NiAl (Pm-3m), substrate-free layer, 1.29 nm thick, parallel to the (100) plane, 9 atomic planes, Al termination on each side, ordered Cl adsorption on the top surface at 6.1 atoms nm⁻², [010] transport at 300 K, from projections onto atom-centered spheres
functional: DFT-r2SCAN
fraction of the ballistic conductance carried by layer 6 from the top (Ni): 19.3 %
fraction of the ballistic conductance carried by layer 7 from the top (Al): 1.9 %
fraction of the ballistic conductance carried by layer 8 from the top (Ni): 20.9 %
fraction of the ballistic conductance carried by layer 9 from the top (Al): 3.4 %